Calculated properties

With r²SCAN, we obtain for NiRhF6 (R-3) a largest spin moment on one atom of 1.806 μB.
Calculations on HfWSi (Pnma) with r²SCAN+rVV10 yield a density of states within about 0.4 eV of the Fermi level of 0.366 states/eV per atom.
Calculations on the (11-20) IrRhCoNi surface (R3m) (6.6-Å-thick slab) with r²SCAN yield a density of states within about 0.2 eV of the Fermi level of 1.114 states/eV per atom, a spin polarisation near the Fermi level of -21.36 % and a largest spin moment on one atom of 2.240 μB.
Calculations on the (010) PtNi4CuAl4 surface (Amm2) (3.8-Å-thick slab) with HSE yield a theoretical band gap of 0.0 eV.
Calculations on the (001) surface of MgY2F8 (C2/m) (8.6 Å film) with WC (remark: doubtful: it includes the strain energy of another functional's geometry) yield a surface energy of 0.7 J/m².
With r²SCAN+D3(BJ)-ATM, we obtain for substitutional Ta on the Hf site in vacancy-ordered double perovskite Rb2HfCl6 (Fm-3m) (1-in-4 replacement) a net spin moment of the cell of 1 μB and a largest spin moment on one atom of 0.640 μB.
With r²SCAN, we obtain for Y5In3 (C2/c) (remark: doubtful: the average over energy may be far from the value at the Fermi level itself, and can even change the other way) a density of states within about 0.4 eV of the Fermi level of 0.797 states/eV per atom.
Calculations on a neutral O-site vacancy (site 3 of 3) in Ca3SiO5 (P63mc) (36-site supercell, all Δμ = 0 relative to the elemental phases) with r²SCAN+D3(BJ)-ATM yield a defect formation energy of 6.3 eV.